PBEsol+DMFT gives MnPd3Ni4 (space group I4/mmm, no. 139) a largest lasting moment of a d shell in the paramagnet of 3.808 μB and a largest instantaneous moment of a d shell of 3.920 μB.